Within r²SCAN, the Hf(Si)-K(i) associate in alpha-quartz SiO2 (charge +1, atom: O with 1 Si at 1.62 Å, 1 Hf at 1.97 Å and 1 K at 2.58 Å, 2.0 Å from the defect) is found to have a ground-state Bader charge of O of -1.48 e and a shift in the QTAIM atomic charge of O from its value in the defect-free crystal of 0.14 e.
Within r²SCAN, Al on Zr's site next to Ta on Zr's site in monoclinic ZrO2 in P21/c (charge 0) is found to have a Bader atomic charge at a single O site (distance to defect centre: 3.8 Å) of -1.33 e and a Bader atomic charge at a single Zr site (distance to defect centre: 4.3 Å) of 2.66 e.
An O atom (bonded to H and O, and to Hf of the surface; donating an H bond to O) of intact adsorbed H2O2 on clean monoclinic HfO2(-111) surface (at a coverage of 0.76/nm²) was studied in r2SCAN on r2SCAN+rVV10 geometries (remark: at best metastable, as a reacted form is lower), where its Bader charge on O in the ground state equals -0.73 e.
Within r2SCAN on r2SCAN+rVV10 geometries, a surface O atom (bonded to 4 La; 0.8 Å below the adsorbate-free surface's top heavy atom) beside reacted XeF2 (split into Xe (on La) and 2 × F (on La)) on bare hexagonal La2O3(0001) (coverage 0.83 per nm²) (remark: other products may be lower) is found to have a Bader charge on O in the ground state of -1.36 e.